crystal & case & theory & remark & top optical phonon [cm-1] \\
\hline
δ-niobium nitride & under 8 GPa & r2SCAN & without LO-TO splitting & 414 \\